NiCo3Ge3Si in R3, No. 146, biaxial ε∥ = -0.8%, (10-10) plane / PBEsol / volume per atom 11.6 Å³/atom
Nb2Al in I4/mmm, No. 139 / PET-OMat-S (machine-learned potential) / ΔHf -0.19 eV per atom
Ag7Sn in Fmmm, No. 69 / PBEsol / ΔHf -0.03 eV per atom
La9Mn2Sn3 in P-3m1, No. 164 / PET-OMat-S (machine-learned potential) / bulk elastic modulus 39 GPa
CeCu2Pb2 in I4/mmm, No. 139 / PBEsol / spin polarization around the Fermi energy 84.25 % / max. atomic spin moment ms 0.914 Bohr magnetons
Al3P2Sb in Immm, No. 71, constrained to the Al3As2Sb lattice / HSE06 / theoretical band gap 0.00 eV
CaY2Pt3 in P4/mmm, No. 123, constrained to the CaSc2Pt3 lattice / vdW-DF2 / DOS within ~0.2 eV of EF 0.436 states/eV per atom
TiTaCo4Pt2 in Pmm2, No. 25 / PET-OMat-S (machine-learned potential) / arithmetic mean of the Voigt and Reuss shear moduli 116.1 GPa / Young's modulus E in the Hill approximation 292.9 GPa / Poisson's ratio (Hill) 0.261 / isotropic aggregate VP 5.161 km/s / shear sound speed (polycrystalline) 2.935 km/s / Debye temperature (elastic) 411.4 K